Computed values

InHf₂TaO₈ [I-42m], (114)-oriented surface by DFT (r2SCAN) -> E_surf 1.23 J m-2
InGa(BO₃)₂ [R-3] by DFT (r2SCAN) -> shear modulus G 94 GPa, Young's modulus 243 GPa